Computed values

Calculations on In₃Te₂ [R3̄m, #166] with r2SCAN yield a formation energy of -0.3 eV per atom.
With r2SCAN+rVV10, we obtain for Zn₄B₆O₁₃ [I4̄3m, #217] a formation energy of -2.3 eV per atom.
Calculations on Mg₂GaAsN₄ [Pmn2₁, #31] with HSE06 yield a formation energy of -0.5 eV per atom.
Calculations on Cu₃AsTe₄ [I4̄2m, #121] with r2SCAN yield a formation energy of -0.1 eV per atom.